First-principles data

Formula  Case  Method  Remark  Maximum cross-section σ_max of the 1st of 2 O K-edge absorption peaks [Mb]  O K-edge absorption cross section at the 2nd of 2 peaks [Mb]
InGaZnO4 in the amorphous phase  O atom (neighbours Ga at 1.90 Å (which has 4 O), Ga at 2.00 Å (5 O), In at 2.11 Å (5 O), Zn at 2.25 Å (5 O)), no defects, quench #3, broadening = 1 eV, energy calibrated to expt. ZnO peak  LAK with a full core hole on r2SCAN geometries  not checked against measurements; a learned potential made the glass  1.22  0.83